Simulation summary

Formula; Symmetry; System; Theory; Remark; A_iso(⁶⁹Ga) [MHz]; Ga-69 dipolar hyperfine constant A_dip (A∥ = A_iso + 2A_dip) [MHz]
wurtzite GaN; #186; substitutional Mn on the Ga site, charge 0, spin 2, about C3v symmetry, nucleus: Ga with 4 N at 1.93 to 1.96 Å, 3.19 Å from the atom with the most spin, mean of 6 alike; PBEsol on HSE06 geometries; the isotropic part lacks core polarization; 18.1; 1.02